DFT results

dissociation of adsorbed SiCl₃F into adsorbed SiCl₃ and F on Si/Ti-terminated C54 TiSi₂(131) (a < b < c setting) by r2SCAN+rVV10//rev-vdW-DF2 (remark: the same calculation in rev-vdW-DF2 missed its lab check; the path may rise further; only an estimate, as no saddle converged; further bonds break past the saddle) → energy barrier for the surface reaction from the adsorbed initial state 0.12 eV, apparent activation barrier, referenced to the gas-phase reactant -0.68 eV
dissociation of adsorbed HCOOH into adsorbed HCO and OH on Ru(0001) with 1.3 cyclopentadienyl (Cp) per nm² already adsorbed, in-plane cell area 1.59 nm² by RPBE//rev-vdW-DF2 → energy barrier for the surface reaction from the adsorbed initial state 0.51 eV
CH₂C(C)NCCHN(ads) → CHC(C)NCCHN(ads) + H(ads) on CoSi₂(110) with mixed Co/Si termination by rev-vdW-DF2 (remark: this method missed its lab check) → energy barrier for the surface reaction from the adsorbed initial state 0.56 eV
MoO₂I₂* → MoOI₂* + O* on Mo(110) precovered with 5.3 I/nm², in-plane cell area 1.12 nm² by RPBE//rev-vdW-DF2 (remark: the layer rearranges into a higher form than its reference, and a lower one may exist; the barrier may be too high, as the path starts above the reactants' lowest state) → energy barrier for the surface reaction from the adsorbed initial state 1.01 eV
reaction Ti(HN(CH3)2)(N(CH3)2)2Cp(NH)* → Ti(N(CH3)2)2Cp(NH)* + HN(CH3)2* on N/Ti-terminated TiN(100) by RPBE//rev-vdW-DF2 (remark: only an estimate, as no saddle converged; the top lies below the separated reactants or products) → energy barrier for the surface reaction from the adsorbed initial state -0.20 eV
Al(dmap)I2(ads) → AlI₂(ads) + dmap(ads) on Al-terminated Ni₂Al₃(10-11), dmap: 1-dimethylamino-2-propoxide by RPBE//rev-vdW-DF2 (remark: the barrier may be far too high, as the path may not begin at the reactant's lowest pose; DFT didn't follow the whole path; further bonds break past the saddle) → energy barrier for the surface reaction from the adsorbed initial state 0.48 eV, apparent activation barrier, referenced to the gas-phase reactant 0.02 eV
Al(C₂H₅)₂F(ads) → Al(C₂H₅)F(ads) + C₂H₅(ads) on mixed-terminated (Al/Ru) RuAl(110) by RPBE//rev-vdW-DF2 → energy barrier for the surface reaction from the adsorbed initial state 0.01 eV, apparent activation barrier, referenced to the gas-phase reactant -0.63 eV
HCOOH* → HCOO* + H* on Ir(111) precovered with 7.8 Cl/nm², in-plane cell area 1.03 nm² by RPBE//rev-vdW-DF2 (remark: the search may have missed a lower arrangement of the layer) → energy barrier for the surface reaction from the adsorbed initial state 1.92 eV, reverse barrier height, E_b,rev, from products at infinite separation on the surface 0.83 eV, apparent activation barrier, referenced to the gas-phase reactant 1.98 eV
PF₃(ads) → PF₂(ads) + F(ads) on Si-terminated Mo₅Si₃(110) by r2SCAN+rVV10//rev-vdW-DF2 (remark: the same calculation in rev-vdW-DF2 missed its lab check) → energy barrier for the surface reaction from the adsorbed initial state 0.93 eV, apparent activation barrier, referenced to the gas-phase reactant -0.57 eV
surface reaction CH₃CH(CH₃)OH(ads) → CH₃C(CH₃)OH(ads) + H(ads) on Cp-covered Rh(111) (1.9 Cp nm⁻²), in-plane cell area 1.57 nm² by optB88-vdW//rev-vdW-DF2 (remark: the same calculation in rev-vdW-DF2 missed its lab check on clean surfaces' barriers) → energy barrier for the surface reaction from the adsorbed initial state 0.87 eV
elementary step CH₃NC(CH₂)N* → CH₂CN* + CH₃N* over Al/Cu-terminated η2-CuAl(001) with lattice axes ordered b < c < a by RPBE//rev-vdW-DF2 (remark: the barrier may be too low, as DFT didn't follow the whole path) → energy barrier for the surface reaction from the adsorbed initial state 1.38 eV
reaction Al(CH3CH(CH2)CH3)(iPr-amd)* → Al(iPr-amd)* + CH3CH(CH2)CH3* on Al/Cu-terminated θ-CuAl2(101), iPr-amd: N,N'-diisopropylacetamidinate by RPBE//rev-vdW-DF2 → energy barrier for the surface reaction from the adsorbed initial state 0.40 eV
surface step SiH₃N(CH₃)₂(ads) → N(CH₃)₂(ads) + SiH₃(ads) on Ni/Si-terminated NiSi(111) with a preadsorbed Cl coverage of 6.9 nm⁻², in-plane cell area 1.16 nm² by r2SCAN+rVV10//rev-vdW-DF2 (remark: the same calculation in rev-vdW-DF2 missed its lab check on clean surfaces' barriers; the layer rearranges into a higher form than its reference, and a lower one may exist; only an estimate, as no saddle converged) → energy barrier for the surface reaction from the adsorbed initial state 1.38 eV, apparent activation barrier, referenced to the gas-phase reactant 0.56 eV
the reaction CH2* → CH* + H* on Al/Ir-terminated IrAl(110) precovered with 5.9 Al(CH3) per nm², 1.02 nm² cell by rev-vdW-DF2 (remark: this method missed its lab check on clean surfaces' barriers; the layer rearranges into a higher form than its reference, and a lower one may exist) → energy barrier for the surface reaction from the adsorbed initial state 0.75 eV, coverage-induced shift of the transition-state energy from its clean-surface value, both relative to the gas phase 1.01 eV
splitting of surface-bound SiH₂I₂ into adsorbed SiH₂I and one iodine adatom on the silicon-terminated (112) face of tetragonal MoSi₂ precovered with 6.5 bromine atoms per square nanometer, in-plane cell area 1.24 nm² by rev-vdW-DF2 (remark: this method missed its lab check on clean surfaces' barriers; the surface itself rearranges; the layer has a lower arrangement that the search missed; the barrier may be too high, as the path starts above the reactants' lowest state; the layer rearranges into a higher form than its reference, and a lower one may exist) → energy barrier for the surface reaction from the adsorbed initial state 2.13 eV
elementary step CH₃I* + * → CH₃* + I* on Pt(111) by optB88-vdW//rev-vdW-DF2 (remark: the same calculation in rev-vdW-DF2 missed its lab check) → energy barrier for the surface reaction from the adsorbed initial state 0.68 eV, apparent activation barrier, referenced to the gas-phase reactant -0.39 eV